First-principles data

Within PBEsol+D3(BJ), SrAs2Se3S (P1) (P1 order with 41% unlike pairs) (remark: doubtful: it includes the strain energy of another functional's geometry) is found to have a ΔE relative to the P1 ordered structure (54% unlike pairs) of 8.081 meV/atom.